Compound; Case; Theory; Remark; Peak cross-section of the O K-edge absorption (1st of 2 peaks) [Mb]; Peak cross-section of the O K-edge absorption (2nd of 2 peaks) [Mb]
amorphous InGaZnO4 (a-InGaZnO4); "O atom (of a hydroxyl; neighbours Ga at 1.92 Å (which has 4 O), In at 2.21 Å (6 O), Zn at 2.29 Å (5 O); H at 0.982 Å; 0.98 Å from the defect) at interstitial H (charge +1; as a hydroxyl; nearest metals Zn at 2.2 Å, Ga at 2.3 Å, In at 2.4 Å, In at 2.6 Å and Zn at 2.7 Å), 1 eV smearing, energy calibration from the experimental ZnO peak position"; r2SCAN with a full core hole; "not checked against measurements; a learned potential made the glass"; 1.34; 0.95